Simulation summary

Within DD-PBE0 on HSE06 geometries, a defect pair of In substituting for Ga and a Ga-site vacancy in wurtzite GaN (charge state -2, total spin 1/2, point group approx. Cs) is found to have a spin population summed over all Ga atoms of -0.01 electrons, a spin population summed over all In atoms of 0.00 electrons and a spin population summed over all N atoms of 1.01 electrons.